Simulation summary

Hg$_4$S$_3$Se in Cm
functional: DFT (LDA)
calculated electronic band gap: 0.0 eV

AcHgO$_6$I in P312
functional: rVV10
volume: 16 Å^3/atom

Gd$_3$Na$_2$InS$_6$ in C2/m
functional: SevenNet-0 (machine-learned potential)
formation energy: -1.7 eV/atom

Ba3WO6 in R-3
functional: PET-OMat-S (machine-learned potential)
volume: 19 Å^3/atom